First-principles data

crystal, symmetry, case, theory, result
Föppl-structure lithium peroxide, -, "As replacing O, 2.78% As", r2SCAN, a-axis length 3.159 Å; c 7.717 Å; average distance from the impurity site to its closest neighbour 1.824 Å; change in average atomic volume 4.690 %
AlHf3N, Cmcm, "In replacing Al, 1 in 6", r2SCAN, a-axis length 3.312 Å; cell parameter along the b axis 11.40 Å; c 8.896 Å; ⟨d⟩ from the doped site to its 8 NNs 2.927 Å; change in average atomic volume 1.040 %